Compound  Symmetry  Method  Remark  MgCN2–BaCN2 mixing energy (R-3m endmembers as reference) [meV per atom]
BaMgC2N4  P2/m  WC  doubtful: it includes the strain energy of another functional's geometry  97.43